- Hf2ZrSnSe3S5 (P1): r2SCAN+rVV10 crystal density 5.468 g/cm³, mean nearest-neighbour (NN) spacing 2.570 Å, unit-cell edge length a 7.400 Å, b lattice parameter 7.401 Å, unit-cell edge length c 7.468 Å, average bond length from Se to its 3 closest atoms 2.688 Å
- monoclinic palladium bromide PdBr3 (C2/m), 2D sheet, 2 layers: r2SCAN+D3(BJ)-ATM work function φ 5.97 eV
- Pd5AuIn2 (I4/mmm): DFT (r2SCAN) (remark: doubtful) N(E) within ~0.4 eV of EF 0.462 states/eV per atom
- tetragonal Fe-Co-Ga compound FeCo5Ga4 (P4/mmm): DFT (PBEsol) second-order elastic constant C13 172.7 GPa, second-order elastic constant C33 249.8 GPa, second-order elastic constant C44 127.6 GPa, largest local magnetic moment (spin contribution) 2.805 Bohr magnetons, Poisson's ratio (Hill) 0.320, polycrystalline longitudinal sound velocity 5.825 km s⁻¹
- Rh3Cu (P-6m2), (11-20) surface, 6.7 Å film: DFT (PBEsol) work function φ 4.70 eV
- orthorhombic barium platinum gallium antimonide Ba2Pt4Ga3Sb (C222), La substituting for Ba, 1 in 6: hybrid DFT (HSE06) substitutional energy -0.97 eV
- K3WO3F3 (R3), Rb substituting for K (site 2 of 3), 1 in 12: DFT (r2SCAN) unit-cell edge length a 6.263 Å, unit-cell edge length c 15.29 Å, ⟨d⟩ from the doped site to its 6 NNs 2.724 Å, change in average atomic volume 1.311 %
- monazite-type BiPO4, Mo substituting for P, 1 in 4: r2SCAN+rVV10 net spin magnetic moment per cell 1 Bohr magnetons